DFT results

When a surface Cu atom (bonded to 8 Cu, and to N of the adsorbate; 0.1 Å above the adsorbate-free surface's top heavy atom) beside intact adsorbed pyridine on Cu(100) (clean surface) (surface coverage 0.99 nm⁻²) is calculated with r²SCAN+rVV10, the shortest Cu–Cu bond length is 2.48 Å, the longest Cu–Cu bond length is 2.67 Å and the interatomic distance of the Cu-N bond (substrate to adsorbate) is 2.02 Å.